Calculated properties

TeZr<sub>7</sub> (Fm-3m), neutral Te-on-Zr antisite (Te<sub>Zr</sub>) (next to 12 Zr), 32-atom cell, Zr-rich; DFT-HSE06 (remark: doubtful: it includes the strain energy of another functional's geometry); formation energy: -0.26 eV
Sr2PdCu4Sb3 (C222), Bi substituting for Sb (4-fold site), 1 in 9; DFT-r2SCAN; near-Fermi-level density of states (DOS, window half-width ≈ 0.4 eV): 0.275 states/eV per atom
Sr2Zr2Sb2OF2 (I4/mmm), (100) surface, 8.6 Å film; SOGGA (remark: doubtful: it includes the strain energy of another functional's geometry); surface energy σ: 1.03 J m⁻²
Al<sub>3</sub>As<sub>5</sub>BGa (Imm2), (100) surface, 7.7 Å film; rMS-RPBEl; E<sub>vac</sub> − E<sub>VBM</sub>: 4.96 eV